crystal & space group & system & method & E$_{strained}$ − E$_{unstrained}$ [meV per atom] & average in-plane stress (tensile positive) [GPa] \\
\hline
alpha-Ti & - & (0001)-plane biaxial strain: +1.5%, cell clamped out of plane & PET-MAD-S 1.6 (machine-learned potential) & 5.906 & 3.580 \\
CsScCl4 & P42/nmc & +1% biaxial strain in the (001) plane & PET-MAD-S 1.6 (machine-learned potential) & 0.429 & 0.172 \\